Simulation summary

crystal & symmetry & theory & ρ_calc [g/cm3] & decomposition energy (negative if stable) [meV atom⁻¹] & E_coh per atom [eV atom⁻¹] & N(E_F) [per eV per atom] \\
\hline
orthorhombic BaAg3Ga2 & Cmcm & r2SCAN meta-GGA & 7.46 & 26 & 2.99 & 0.46 \\
Mg4MnPd15 & P4/mmm & r2SCAN meta-GGA & 9.60 & 7 & 4.02 & 0.89 \\